Computed values

We ran hybrid DFT (HSE06) on CsSnSb (R3m, #160) (with the lattice vectors of RbSnSb) and found that its computed band gap is 0.68 eV.
When TiPdSi (P63mc, #186) is calculated with r2SCAN-L, the computed band gap is 0.00 eV.
When BaMn2Bi2 (I4/mmm, #139) (under 1 GPa pressure) is calculated with DFT (r2SCAN), the computed band gap is 0.44 eV.
When ZnCu2 (Fd-3m) is calculated with optPBE-vdW, the computed band gap is 0.00 eV.
We ran hybrid DFT (HSE06) on Ge3C (Imm2, #44) and found that its computed band gap is 0.00 eV.
When Li2LaAlO4 (I-42m, #121) (ε_biax = +1.6% in the (110) plane) is calculated with hybrid DFT (HSE06), the computed band gap is 6.50 eV.
We ran hybrid DFT (HSE06) on Ga4SeSTe4 (P1) and found that its computed band gap is 2.08 eV.
We ran hybrid DFT (HSE06) on SrMgBeN2 (I4mm, #107) and found that its computed band gap is 1.05 eV.
When Rb2HOBr (P21/m) is calculated with HSEsol, the computed band gap is 4.93 eV.
Experimentally, GaAs0.5Sb0.5 (alloy, F-43m) at ambient pressure has a band gap of 0.81 eV. When Ga2AsSb (P3m1, #156) (under 6 GPa pressure) is calculated with hybrid DFT (HSE06), the computed band gap is 0.34 eV.
We ran DFT (r2SCAN) on CuAuZnGeSe4 (I-4, #82) and found that its computed band gap is 0.00 eV.
When Sc3AlSi2 (Immm, #71) (+1.12% shear deformation between [100] and [010]) is calculated with DFT (PBEsol), the computed band gap is 0.00 eV.